KCdMnBr5 in C2/c | HSE06 | calculated bandgap 3.84 eV
Sr4LaO10B3 in Cm, No. 8 | HSE06 | calculated bandgap 5.72 eV
TiTcCoGe in F-43m | HSE06 | calculated bandgap 0.89 eV
struvite-type TlMgPO4·6H2O | r²SCAN+rVV10 | calculated bandgap 5.05 eV
cesium lithium europium iodide Cs2LiEuI6 in Fm-3m, No. 225 | r²SCAN+rVV10 | calculated bandgap 0.00 eV
intermetallic CeCu5Au in Pnma, No. 62 | r²SCAN | calculated bandgap 0.00 eV
C12H12CrO6 in R3c, No. 161 | HSE06 | calculated bandgap 4.58 eV
GeBSe4 in I4_1/a, No. 88 | HSE06 | calculated bandgap 0.00 eV